Calculated properties

According to r2SCAN+rVV10, the reaction S-S + HCl → S-Cl + H-S of one molecule with one S-S bond in GeS2 with an amorphous structure (at one 2.06 Å bond picked for a low product, with the attacked S bonded to 1 S and 1 Ge, and the leaving S to 1 S and 1 Ge at an angle of 114° to the bond) (remark: this method missed its lab check on reaction energies; a learned potential made the glass) has a reaction free energy (25 °C, 1 bar of each gas) of 0.18 eV, a reaction free energy (400 °C, 1 bar of each gas) of 0.69 eV and a reaction free energy (900 °C, 1 bar of each gas) of 1.33 eV.

According to r²SCAN, O in an interstitial position in tantalum silicide TaSi2 (P6222) (under 1 bar of O2, if no compound forms) (remark: not checked against measurements) has a log10 of the equilibrium concentration of dissolved O in atoms per host atom at 100 °C of -4.0, a log10 of the equilibrium concentration of dissolved O in atoms per host atom at 400 °C of -4.3 and a log10 of the equilibrium concentration of dissolved O in atoms per host atom at 800 °C of -4.3.

According to optB86b-vdW, the ML SnS2/ML Al2Se3 vdW heterostructure (Al2Se3 in the polar α-In2Se3 phase) (1×1 on 1×1 cells, the polar layer strained to fit, the polar layer's dipole away from SnS2, which lies on its sixfold side) (remark: not checked against measurements) has an electrostatic potential difference (top vacuum minus bottom vacuum) of -1.913 V.

According to harmonic transition-state theory on rev-vdW-DF2, the reaction Si3H8* → SiH3SiH2* + SiH3* on Si-terminated C54-TiSi2(111) precovered with 3.9 (Cp) per nm² (1.82 nm² cell) (remark: this method missed its lab check on clean surfaces' barriers; the layer has a lower arrangement that the search missed; the saddle has no imaginary mode on a rigid slab; the layer rearranges into a higher form than its reference, and a lower one may exist; DFT didn't follow the whole path) has a log10 of the reactive sticking probability at 300 °C, assuming no blocking by the layer of -23.2.

At the HSE06 level, polar o-ZrO2 co-doped on the cation sublattice with La (3.12%) and V (3.12%) (stress-free, one quasi-random Zr30LaVO64 cell) (remark: not checked against measurements) shows a Hill-averaged bulk modulus of 180 GPa and a VRH shear modulus of 90 GPa.

According to r2SCAN-D4/SMD//B3LYP-D4 with 12 explicit outer waters, the aqueous equilibrium [Ca(C3H3O4)(H2O)6]⁺ + H2O ⇌ [Ca(C3H2O4)(H2O)7] + H⁺ (ligand, in any protonation state: malonate) (remark: the same calculation in ωB97M-V/SMD missed its lab check; the method's mean absolute error on like measurements is 2.6 log units) has an ionisation constant pKa at 25 °C of 2.9.

According to HSE06, a Mn–Li defect pair (Mn_Ga–Li_Ga) in hexagonal GaN (charge 0, spin 1, about Cs symmetry, nucleus: Ga with 4 N at 1.93 to 2.02 Å, 3.19 Å from the atom with the most spin) has a ⁶⁹Ga nuclear quadrupole coupling eQV_zz/h of 20.9 MHz, a η_Q of 0.02, a Voronoi atomic spin population ρ of 0.006 electrons, a s-projected spin magnetization within the atom's PAW sphere of 0.003 electrons, a p contribution to the site's PAW-sphere spin magnetisation of 0.004 electrons and a d-orbital spin population in the atom's PAW sphere of -0.001 electrons.

According to RPBE//rev-vdW-DF2, the bond-breaking step Ru(CH2CHCHCH2)(CO)3* → Ru(CH2CHCHCH)(CO)3* + H* on hydrogen-precovered ruthenium (0001), 10.1 H nm⁻² (1.59 nm² cell) (remark: the search may have missed a lower arrangement of the layer) has an E_TS − E(gas-phase reactant) of -0.14 eV and an E_TS(covered) − E_TS(clean), both relative to the gas phase of 1.13 eV.

According to r2SCAN+rVV10, an otherwise bare amorphous InGaZnO4 slab carrying 3.4 adsorbed HCl per nm² (1.16 nm² cell) (remark: a rebuilt layer, which a real surface needn't reach; from a provisional projection; one patch of a glass that a learned potential made) has an ICOHP(H-O), mean for added H bonded to 1 O of -9.27 eV and a mean ICOBI per H–O bond, added H with 1 O neighbors of 0.78.

At the r2SCAN+rVV10//rev-vdW-DF2 level, Ir(100) with an adlayer of B atoms (1.19 nm² cell) (remark: lies above a mixture of thinner and denser layers in rev-vdW-DF2) shows an integral formation energy per adsorbate at 10.1 nm⁻², BH3(g)/H2(g) references of -2.16 eV.

According to rev-vdW-DF2//r2SCAN+rVV10, the reaction HCl(g) → HCl(surface, split or whole) on HCl-dosed β-Si3N4(10-10) with 4.5 nm⁻² NH2 and 4.5 nm⁻² NH, at HCl coverage 3.0 nm⁻² (1.32 nm² cell) (remark: not checked against measurements) has an integral reaction energy at this coverage, averaged from zero coverage of -1.26 eV and a coverage-averaged reaction energy, 1.5 nm⁻² → this coverage of -1.15 eV.

According to binary-encounter-Bethe (BEB) theory on Hartree-Fock orbitals with an ωB97M-V threshold, gaseous SnCl3(OAc) (name: (acetato)trichlorotin) (remark: this method missed its lab check) has a total electron-impact ionization cross section at the peak of 18.2 Å².

At the HSE06-D3(BJ)//r2SCAN+rVV10 level, the reaction O-SiHCl2* + O3 → O-SiCl2(OOOH)* (oxidant's insertion; following O-H* + SiHCl3 → O-SiHCl2* + HCl; the grafted Si is bonded to one O of the surface) on α-cristobalite SiO2(101) with 4.9 Q3 silanols (single Si-OH) per nm² (1.63 nm² cell) (remark: not checked against measurements) shows a ΔE_ads before reaction (negative if bound) of -0.20 eV, a reaction energy relative to the separated reactants of -3.54 eV and an E_rxn at the most stable site found (product vs. separated reactants) of -3.81 eV.

At the PBEsol level, a single Sb adatom on Mo(100) (remark: the same calculation in r2SCAN+rVV10 missed its lab check on barriers) shows an E_a for hopping along the fast-diffusion direction of 1.313 eV.

According to G0W0@ωB97X-D3(BJ)//ωB97X-D3(BJ), gaseous MoCl5(SMe) (name: pentachloro(methanethiolato)molybdenum) (remark: not checked against measurements; spin-contaminated) has a binding energy of the occupied level numbered 19 from the HOMO, degenerate sets counted once of 21.0 eV, a binding energy of the occupied level numbered 20 from the HOMO, degenerate sets counted once of 21.7 eV, a binding energy of the occupied level numbered 21 from the HOMO, degenerate sets counted once of 24.4 eV, a binding energy of the occupied level numbered 22 from the HOMO, degenerate sets counted once of 24.7 eV, a binding energy of the occupied level numbered 23 from the HOMO, degenerate sets counted once of 25.1 eV and a binding energy of the occupied level numbered 24 from the HOMO, degenerate sets counted once of 25.7 eV.

According to r2SCAN+rVV10, an adatom of Ni on free-standing monolayer WSe2 (2H) under 4% biaxial tension (remark: the same atoms are lower as another defect; not checked against measurements) has an E_f(q = 0), μ_Ni = μ(fcc Ni) of 2.05 eV.

At the HSE06 on r2SCAN geometries level, an O atom (bonded to 2 In and 2 Ga; 3.41 Å from the defect) at an O vacancy holding one H (charge -1; as H on metal; the missing O was bonded to 1 In, 1 Ga and 1 Zn; nearest metals In at 1.9 Å, Ga at 2.0 Å, Zn at 2.4 Å, In at 2.5 Å and Ga at 3.0 Å) in amorphous mixed oxide of indium, gallium and zinc in the atomic proportions 3:2:1 (remark: such values missed their lab check; a learned potential made the glass; it may ionize in a larger cell; metals trap two of the electrons, and in HSE06 such forms are almost never as stable as charge +1; includes a lasting rearrangement of the glass) shows an electric quadrupole coupling constant C_Q of the O-17 nucleus of -3.62 MHz.

At the ωB97M-V/SMD//B3LYP-D4 level, the first transition structure in the reaction where the OH⁻ anion cleaves the Si–N bond of SiF3–NHSiF3 (a molecular model of silicon nitride) in water (3 further explicit waters, etchant at 1 mol/L, associative path; at this point: Si-O forms and 2 H transfers) shows a Si-N WBO (bond to leaving group) of 0.83, a q_IAO(central Si) of 1.97 e, a partial charge on the leaving nitrogen from intrinsic atomic orbital analysis of -1.35 e and a WBI of the forming Si–O bond of 0.40.

According to a collision-limit estimate on PBE0-D3(BJ), the gas-phase reaction [La(NHMe)3]2 → 2 La(NHMe)3 (remark: not checked against measurements) has a maximum possible log10 k∞ at 300 °C, k∞ in s⁻¹ of 0.4.

At the RPBE on rescaled rev-vdW-DF2 geometries level, Ni/Si-terminated NiSi(010) with one Si atom 3.3 Å below the surface replaced by Sc (axes b < a < c) (remark: the same calculation in rev-vdW-DF2 missed its lab check on pure metals) shows a formation energy of substitutional Sc on the Si site (referenced to the elemental solids) of 0.03 eV and a segregation energy E_seg with respect to the same type of site at a depth of 5.0 Å (negative if this site is favoured) of -0.34 eV.

At the r2SCAN+rVV10 level, Co at the Rh(111)/bilayer graphene coincidence interface (most stable site, one solute atom per 0.81 nm², matched at 13:16 surface cells, rotated by 13.9°, graphene strained by -1.6% and -1.6%) (remark: an idealized interface, with no sites tried inside the graphene) shows a smallest Co-Rh spacing around the Co solute of 2.59 Å, a QTAIM charge of the Co solute of 0.53 e, a Hirshfeld spin moment of the Co solute of 2.20 μB and a Voronoi volume of the Co solute of 13.0 Å^3.

According to DD-PBE0 on HSE06 geometries, a N–Ca defect pair (N_O–Ca_Zr) in monoclinic ZrO2 (charge +2, spin 1/2, on the O site with 3 Zr at a mean 2.09 Å, about C1 symmetry, nucleus: Zr with 7 O at 2.03 to 2.27 Å and 1 N at 2.58 Å, 2.58 Å from the atom with the most spin) has a ⁹¹Zr nuclear quadrupole coupling constant (NQCC) of 37.1 MHz and a Voronoi atomic spin population ρ of 0.002 electrons.

At the DD-r2SCAN level, As on Ga's site next to Zn on Ga's site in zinc-blende GaAs (F-43m) (in its lowest form at each charge) shows a charge-state transition level (0/1-) referenced to the VBM of 1.06 eV, a d(E_T − E_V)/dp, 0/-1 level of 23 meV/GPa and a pressure dependence of the (0/-1) level depth below E_C, d(E_C − E_T)/dP of 91 meV/GPa.

According to LDA, a HfSSe (Se-Hf-S from the bottom) on GaSe bilayer in AbbA CaB stacking (sites lettered from the bottom, anions in capitals, strained to a common lattice) (remark: not checked against measurements) has a valence-band maximum (VBM) vs. vacuum above the slab of -5.782 eV and an energy of the conduction band bottom with the top-side vacuum level set to zero of -5.231 eV.